Computed values

r2SCAN+D4 gives CsRbCaH4 in No. 107 (+4.5% [100]/[001] shear strain) a ΔE vs. the undeformed cell of 1.076 meV/atom and a shear stress of 0.348 GPa.